wurtzite GaN (P63mc), Be on Ga's site next to interstitial F, charge -1, spin 1/2, about Cs symmetry, nucleus: Ga with 4 N at 1.92 to 1.96 Å, 1.92 Å from the atom with the most spin, mean of 2 alike
functional: r²SCAN on HSE06 geometries
quadrupole coupling eQVzz/h of ⁶⁹Ga: 19.9 MHz
net spin on the atom (in its Voronoi cell): -0.005 electrons